DFT results

Compound & Symmetry & System & Method & Result \\
\hline
TiHf3S5Se3 & Cm & 2D sheet, N = 2 layers & r²SCAN+D3(BJ) & calculated band gap E_g 0.72 eV \\
AlIr2NbSr & I-4m2 & substitutional W on the Nb site, 1 in every 5 substituted & PBEsol & mean density of states in a window of roughly ±0.4 eV centred on E_F 0.791 states/eV per atom \\